First-principles data

r2SCAN+rVV10 gives a (100)-oriented MgGeTeO<sub>6</sub> surface in No. 102 a surface energy σ of 1.51 J m-2.
r2SCAN gives orthorhombic dimanganese boride in No. 70 an equilibrium crystal shape (ECS) elongation of 1.03, a degree of flatness of the equilibrium particle shape of 1.1, a fractional area of the dominant set of symmetry-equivalent faces on the Wulff polyhedron of 24 %, an average surface energy γ<sub>avg</sub> of the Wulff particle of 2.59 J m-2, an E<sub>f</sub> of a 5 nm nanoparticle of -0.091 eV/atom and a Wulff crystal sphericity of 0.96.
HSE06+D3 gives BaZnTe₂O₇ in Ama2 a calculated E<sub>gap</sub> of 3.79 eV.
r2SCAN gives the (10-10) surface of Fe3Co4Ge2 in P-3m1 an E<sub>vac</sub> − E<sub>F</sub> of 4.48 eV.